According to r2SCAN meta-GGA, Zr2W3Re [Pmma] has a bulk modulus of 234 GPa.
At the r2SCAN meta-GGA level, the (001) surface of K2NaSrCaY3Mn4O16 [P-1] shows a surface energy of 0.31 J m-2.
According to r2SCAN meta-GGA, CaTh4(AsO4)6 [P1] has a calculated band gap of 4.96 eV.
According to r²SCAN+rVV10, KBa6CaBi3Te3 [R3] has a shear elastic modulus of 14 GPa and an elastic modulus of 34 GPa.
According to r²SCAN+rVV10, the (11-21) surface of Cu3As [P63cm] has a surface energy of 0.82 J m-2.
According to r2SCAN meta-GGA, BaCaSn2 [Pmmn] has a spin polarization of the current (negative for minority spin) of 0.00 %.
According to r2SCAN meta-GGA, SrCoAl4 [P6/mmm] has an enthalpy of formation of -0.31 eV per atom.
According to r²SCAN+rVV10, WONF [Pnma] has a net spin moment of 0.00 Bohr magnetons per atom.
At the r2SCAN meta-GGA level, the (010) surface of Ti5O7 [C2/m] shows a work function of 2.62 eV.
According to r²SCAN+rVV10, UMoO6 [C2/m] has a net spin moment of 0.00 Bohr magnetons per atom.
According to r2SCAN meta-GGA, Cs18Ti4O17 [P-1] has a cell volume per atom of 25.9 Å^3/atom.
According to MS2, ScWN3 [C2/c] has a net spin moment of 0.00 Bohr magnetons per atom.
At the HSE06 with spin-orbit coupling where it matters, over all directions level, ordered CdIn0.5Ga0.5GeN3 [P1] (carriers: electrons) shows a CBM effective mass of 0.17 mₑ.
At the a hydrogen-like model (on r²SCAN's band mass) level, tellurium replacing nitrogen in orthorhombic ZnGeN2 [Pna21] (remark: a hydrogen-like estimate) shows a distance of the deepest charge transition level from the closer band edge, calculated with HSE06 of 0.03 eV and a Te donor level below the conduction band minimum (HSE06) of 0.03 eV.
At the r²SCAN+U level, K2VO(P2O7) [P212121] shows a volume expansion upon Li insertion of 5.1 %, a V_avg for Li intercalation of 1.60 V, an energy above the convex hull of competing phases when fully loaded with lithium of 103 meV/atom and a mean binding energy of lithium atoms in the host's interstices of 1.60 eV.
According to r²SCAN+rVV10, ordered Hg0.25Zn0.75Te [Pm] has a bulk modulus of 49 GPa.
According to r2SCAN meta-GGA, the (100) surface of GaAl3O6 [Pc] has a surface energy of 1.82 J m-2.
According to r2SCAN meta-GGA, LaPdGa [Pnma] has a calculated density of 8.03 g/cc, an E_hull (compound itself excluded from the hull) of -28 meV/atom, a cohesive energy of 4.51 eV per atom and a N(E_F) of 0.44 per eV per atom.
At the r²SCAN+rVV10 level, HfReO4(AsO4) [P21/m] shows a calculated density of 4.85 g/cc and a cohesive energy of 5.84 eV per atom.
According to r²SCAN+U, KFeSi3O8 [P3] has a shear elastic modulus of 23 GPa and an elastic modulus of 59 GPa.
According to r2SCAN meta-GGA, Hf6IrGa2 [I4/mcm] has a cell volume per atom of 19.5 Å^3/atom.
According to the study of a defect (r²SCAN, against HSE06's band edges), the ruthenium interstitial in SrNdAlGeO6 [P42/m] has a defect formation enthalpy at mid-gap E_F under the growth conditions most favourable to the defect of 8.11 eV and an interstitial incorporation energy of ruthenium from its elemental phase, with the Fermi level at the centre of the band gap of 8.11 eV.
When Cu3AsS4 (enargite, Pmn21) is measured, the band gap is 1.28 eV. At the HSE06+D3 level, Cu3AsS4 [P-43m] shows a calculated band gap of 1.18 eV.
At the r2SCAN meta-GGA level, Sc2Tc3Si [P63/mmc] shows a bulk modulus of 184 GPa.